Calculated properties

Formula & Space group & System & Method & Density of electronic states g(E) within roughly 0.4 eV on either side of the Fermi level [states/eV per atom] \\
\hline
Hf$_{3}$Zr$_{2}$TaN$_{6}$ & P3m1, #156 & S$_{\mathrm{N}}$ (site 5 of 6), 1 in every 24 substituted & r2SCAN+rVV10 & 0.267 \\